Crystal; Space group; System; Method; Remark; Result; measured
copper indium sulfide CuInS2; P3m1, #156; (11-20) surface, film 5.9 angstroms in thickness; PBE; -; surface energy per unit area 0.31 J m-2; -
InSb2S4Cl; C2/m, #12; 2D form, 2 monolayers; PET-OMAD-S+D3(BJ) (machine-learned potential); -; cleavage energy 0.71 J m-2; -
ThGeSe; I4/mmm, #139; neutral vacancy on the Se sublattice (V_Se), calculated in a cell of 30 atoms; r2SCAN; -; "avg. 1NN radial relaxation around the defect (+ outward, − inward) 0.016 Å; maximum atomic displacement in the host lattice 0.062 Å"; -
Bi4PO4Cl; C2/m; (010) surface, 3.9 Å film; WC; doubtful: it includes the strain energy of another functional's geometry; surface energy per unit area 0.58 J m-2; -
iron nickel boride FeNiB2; Pmn21, #31; (100) surface, film 7.7 angstroms in thickness; LDA; doubtful; workfunction 5.25 eV; -
Hf4Te3SO20; Pm; -; PBE; -; formation enthalpy -1.99 eV atom⁻¹; -
cesium gold oxide CsAu3O2; P-3m1, #164; Ba atom occupying a Cs lattice site (Ba_Cs), doped with 16.7% barium; PBEsol; -; "calculated maximum gap around the Fermi energy 1.287 eV; calculated ε(lowest unoccupied) − ε(highest occupied) 0.000 eV"; -
scandium aluminum nitride Sc2AlN3; C2/c, #15; (010) surface, film 9.3 angstroms in thickness; RPBE; -; calculated Eg (direct) 1.246 eV; -
ScAlN2; P4/mmm; (110) surface, 6.5 Å film; HSE06; -; ionization potential (IP) 4.27 eV; -
δ-TiN; -; neutral vacancy on the N sublattice (V_N), calculated in a cell of 32 atoms; PBEsol; -; "avg. 1NN radial relaxation around the defect (+ outward, − inward) 0.085 Å; maximum atomic displacement in the host lattice 0.085 Å"; -
AgInSn intermetallic; P3m1, #156; (11-20) surface, film 8.7 angstroms in thickness; r2SCAN; -; workfunction 4.23 eV; -
Zn2GeS4; I-42m, #121; (101) surface, film 9.3 angstroms in thickness; PET-MAD-S 1.6 (machine-learned potential); -; surface energy per unit area 0.37 J m-2; -
AlGa2As2Sb; I-4m2, #119; -; PET-OMat-S+D3(BJ) (machine-learned potential); -; "GH 34.61 GPa; polycrystalline Young's modulus (Hill) 87.56 GPa; elastic constant C11 115.3 GPa; elastic constant C12 26.37 GPa; elastic constant C13 46.77 GPa; elastic constant C33 88.83 GPa"; -
hexagonal diamond Si; -; (11-20) surface, 7.6 Å thick hydrogen-passivated film; PBEsol; -; CBM depth below vacuum 3.30 eV; -
titanium tantalum silicide TiTaSi2; P-6m2, #187; neutral vacancy on the Ta sublattice (V_Ta), 36-atom cell, chemical potentials of the pure elements; r²SCAN+D3(BJ); doubtful: it includes the strain energy of another functional's geometry; formation enthalpy 2.21 eV; -
cobalt nickel silicide CoNiSi2; -; slab model of the (110) surface, t_film ≈ 9 Å, surface ∥ parent {110}_tet, Cu replacing the outermost Co; r2SCAN; -; workfunction 4.70 eV; -
Cd3MgS2Se2; Cmm2; In substituting for Mg, 1 in 4; LDA; -; "calculated maximum gap around the Fermi energy 0.853 eV; calculated ε(lowest unoccupied) − ε(highest occupied) 0.000 eV"; -
SnPb3Te4; Pm-3m; -; PBE; -; average volume per atom 34.8 Å³/atom; -
magnesium zinc sulfide MgZn2S3; P3m1, #156; (11-20) surface, film 7.7 angstroms in thickness; PBEsol; -; surface energy per unit area 0.54 J m-2; -
hafnium vanadium sulfide Hf2VS6; C2/m, #12; 2D form, 2 monolayers; PBE+D3(BJ); -; net spin moment 0.11 μ_B/atom; -
gallium aluminum arsenide Ga5AlAs6; P3m1, #156; In atom occupying a Ga lattice site (In_Ga) (site 2 of 5), 1 out of 15; PBEsol; -; "lattice parameter a 4.024 Å; lattice parameter c 19.90 Å; average bond length at the dopant site (4 nearest neighbors) 2.595 Å; relative variation of the volume per atom 1.142 %"; -
silver palladium oxide Ag2PdO2; Immm, #71; (010) surface, film 4.6 angstroms in thickness; r2SCAN; -; "mean nearest-neighbour distance 2.143 Å; height difference between the highest and lowest nuclei in the film 2.539 Å; shortest interatomic distance d_min 2.039 Å"; -
TiAu2 intermetallic; I4/mmm, #139; Zr atom occupying a Ti lattice site (Zr_Ti), 1 out of 9; r2SCAN; -; "near-Fermi-level density of states (DOS, window half-width ≈ 0.4 eV) 0.480 states/eV per atom; degree of spin polarisation around EF 41.58 %; total spin magnetic moment of the cell 4.438 Bohr magnetons; maximum atom-resolved spin moment 0.523 Bohr magnetons"; -
indium gallium nitride InGaN2; R-3m, #166; (11-20) surface, film 7.8 angstroms in thickness; optB88-vdW; -; workfunction 4.78 eV; -
SiH; P-3m1, #164; 2D form, 2 monolayers; LDA; -; CBM depth below vacuum 3.28 eV; -
BiSbTe3; P2/m, #10; -; PBE+D3; -; average volume per atom 34.5 Å³/atom; -
In; Im-3m; (001) surface, 11.2 Å film; PBE; doubtful: it includes the strain energy of another functional's geometry; surface energy per unit area 0.40 J m-2; In (phase not stated): mean surface energy 0.674 J/m² (high temperature, printed temperature unit doubtful)
hafnium titanium nitride HfTiN2; P4/mmm, #123; (110) surface, film 4.3 angstroms in thickness; LDA; -; near-Fermi-level density of states (DOS, window half-width ≈ 0.2 eV) 0.517 states/eV per atom; -
RuPtNi4Si6; I-42m; -; r2SCAN; -; calculated band gap 0.00 eV; -
Al6P2AsSb3; Pmm2, #25; neutral Al antisite on the P site (Al_P) (site 2 of 2), calculated in a cell of 24 atoms; PBE; doubtful: the moment doesn't fit the electron count, so bands are partly filled on this k-mesh; "calculated maximum gap around the Fermi energy 0.573 eV; calculated ε(lowest unoccupied) − ε(highest occupied) 0.000 eV"; -
InAl5P3As3; Cm, #8; Si atom occupying an As lattice site (Si_As) (site 2 of 2), doped with 11.1% silicon; LDA; -; "calculated maximum gap around the Fermi energy 0.892 eV; calculated ε(lowest unoccupied) − ε(highest occupied) 0.000 eV"; -
GeSn2S3Se3; Cm; -; LDA; -; average volume per atom 22.3 Å³/atom; -